DFT results

a-In–Ga–Zn–O with cation ratio In:Ga:Zn = 1:2:1, O atom (bonded to 1 In and 2 Ga; 3.54 Å from the defect) at an O vacancy holding one H (charge -1; as H on metal; the missing O was bonded to 1 Ga and 3 Zn; nearest metals Zn at 1.7 Å, Zn at 1.8 Å, Zn at 2.3 Å, Ga at 2.8 Å and In at 3.5 Å); DFT-r2SCAN (remark: not checked against measurements; a learned potential made the glass; metals trap two of the electrons, and in HSE06 such forms are almost never as stable as charge +1; without the cell's charged background, about 0.2 eV higher per unit of positive charge; with the core hole its sign may differ); initial-state O 1s binding energy relative to the average for oxygen in the defect-free film: -0.76 eV; O 1s binding energy shift without final-state effects, relative to the same atom in the absence of the defect: 0.09 eV